With RPBE + dilute-defect thermodynamics, we obtain for YSi [Cmcm] (0.2 at.% Si-rich) (remark: the same calculation in r2SCAN missed its lab check on diffusion in compounds) an effective activation energy for diffusion via Y interstitials along the b axis at 300 °C (formation + migration) of 8.93 eV.